DFT results

With transition-state theory on HSE06//r2SCAN+rVV10 with r2SCAN+rVV10's prefactor, we obtain for an isolated Pd adatom on clean m-ZrO2(-111) (remark: the same calculation in r2SCAN+rVV10 missed its lab check on barriers) a rate per path of hopping in the second easiest direction (25 °C) of 820000 s⁻¹, a rate per path of hopping in the second easiest direction (100 °C) of 1.8e+07 s⁻¹, a rate per path of hopping in the second easiest direction (250 °C) of 6.3e+08 s⁻¹ and a rate per path of hopping in the second easiest direction (400 °C) of 4.5e+09 s⁻¹.

Calculations on a Si monomer on Cu(110) with transition-state theory on RPBE with r2SCAN+rVV10's prefactor (remark: the same calculation in r2SCAN+rVV10 missed its lab check on barriers) yield a rate per path of hopping in the second easiest direction (25 °C) of 3e-12 s⁻¹, a rate per path of hopping in the second easiest direction (100 °C) of 2.2e-07 s⁻¹, a rate per path of hopping in the second easiest direction (250 °C) of 0.077 s⁻¹ and a rate per path of hopping in the second easiest direction (400 °C) of 92 s⁻¹.

With transition-state theory on rev-vdW-DF2 with r2SCAN+rVV10's prefactor, we obtain for a single In_ad on bare, dimerized Si(100) (buckled, p(2×2)) (remark: the same calculation in r2SCAN+rVV10 missed its lab check on barriers; the search for paths was incomplete) a rate per path of hopping in the second easiest direction (25 °C) of 1.1e+07 s⁻¹, a rate per path of hopping in the second easiest direction (100 °C) of 1.3e+08 s⁻¹, a rate per path of hopping in the second easiest direction (250 °C) of 2.2e+09 s⁻¹ and a rate per path of hopping in the second easiest direction (400 °C) of 1.1e+10 s⁻¹.